{"compound": "Zr12Tl3Sn(102) surface", "space_group": "Pmmm", "method": "DFT (r2SCAN)", "specific surface energy [J/m2]": 1.74}
{"compound": "Hg2SeS(112) surface", "space_group": "P-4m2", "method": "DFT-LDA", "specific surface energy [J/m2]": 0.31}
{"compound": "tetragonal thallium monoselenide(301) surface", "method": "r²SCAN+rVV10", "specific surface energy [J/m2]": 0.40}
{"compound": "Heusler Ru2MnGa(110) surface", "space_group": "Fm-3m", "method": "DFT (r2SCAN)", "specific surface energy [J/m2]": 2.44}
{"compound": "CdIn3AsTe4(010) surface", "space_group": "P1", "method": "DFT (r2SCAN)", "specific surface energy [J/m2]": 0.36}
{"compound": "Sb4Te2S(10-14) surface", "space_group": "R-3m", "method": "r²SCAN+D4", "remark": "perhaps lowered by a distortion", "specific surface energy [J/m2]": 0.45}
{"compound": "TiMo7", "space_group": "P4/mmm", "system": "(102) surface", "method": "DFT (r2SCAN)", "specific surface energy [J/m2]": 3.13}
{"compound": "Y3RuGe2(100) surface", "space_group": "Pnma", "method": "DFT (r2SCAN)", "specific surface energy [J/m2]": 1.17}
{"compound": "V4Zn5(310) surface", "space_group": "I4/mmm", "method": "DFT (r2SCAN)", "specific surface energy [J/m2]": 1.93}
{"compound": "RaCaF4(041) surface", "space_group": "Cmc2_1", "method": "r²SCAN+rVV10", "specific surface energy [J/m2]": 0.57}
{"compound": "CaSnTeO6", "space_group": "P312", "system": "(10-12) surface", "method": "DFT (r2SCAN)", "remark": "may be polar", "specific surface energy [J/m2]": 1.20}
{"compound": "La3GaSe6(110) surface", "space_group": "Cmc2_1", "method": "r²SCAN+rVV10", "specific surface energy [J/m2]": 0.61}